Crystal & Symmetry & System & Theory & Remark & Result \\
\hline
clean AlN(10-10) surface & - & ordered monolayer of the thiol C11H24S (R-SH → RS* + H*, R = undecyl, H* on a surface anion) & rev-vdW-DF2 & this kind of calculation missed its lab check & surface coverage that minimizes the energy per molecule (out of 2.59, 3.24 and 4.32) 3.24 molecules/nm² \\
indium zinc oxide (amorphous, 1 In per 5 Zn) & - & O atom (neighbours Zn at 1.97 Å (which has 4 O), Zn at 2.01 Å (4 O), Zn at 2.01 Å (4 O), Zn at 2.10 Å (4 O); 2.02 Å from the defect) at an O vacancy (charge +2; the missing O was bonded to 4 Zn; nearest metals Zn at 1.9 Å, Zn at 2.0 Å, Zn at 2.1 Å, Zn at 2.9 Å and Zn at 3.3 Å) & HSE06 ΔSCF on r²SCAN geometries & not checked against measurements; a learned potential made the glass; without the cell's charged background, about 0.2 eV higher per unit of positive charge & O 1s core-level binding energy shift relative to the O average in the defect-free film 0.47 eV \\
RuSi & Pm-3m & W on Si's site, rich limits set by the pure elements or spontaneous vacancies, ignoring other compounds & optB86b-vdW on r²SCAN geometries & not checked against measurements; may not be converged with the cell's size & dissolution energy of W from bulk W (Ru-rich) 2.18 eV; dissolution energy of W from bulk W (Si-rich) 2.78 eV \\
(110) surface of NiF2 & - & ligand transfer F* + AlCl(CH3)2 → Cl* + AlF(CH3)2, which hands Cl to a top Ni atom (originally bonded to 5 F), cell area 1.20 nm² & RPBE//r²SCAN+rVV10 & not checked against measurements & ΔE of the deepest bound state found vs. the separated reactants -1.53 eV \\